DFT results

## Na4SeO5 (P-1)
r2SCAN + spin-orbit coupling results
valence spin splitting: 0.00 meV
valence spin splitting coefficient α: 0.00 eV Å
conduction spin splitting: 0.00 meV
conduction spin splitting coefficient α: 0.00 eV Å